Calculated properties

- LaPrCl₆ (space group P6̄), +2.4% biaxial strain in the (0001) plane: DFT-PBEsol lattice strain perpendicular to the (0001) planes -1.972 %